{"compound": "CrIr3", "space_group": "Pm-3m", "system": "Ta_Ir, 1 out of 24", "method": "r2SCAN", "density of states within about 0.4 eV of the Fermi level [states/eV per atom]": 0.708, "spin polarisation near the Fermi level [%]": 30.78, "net spin moment of the cell [μB]": 12.52, "largest spin moment on one atom [μB]": 2.494}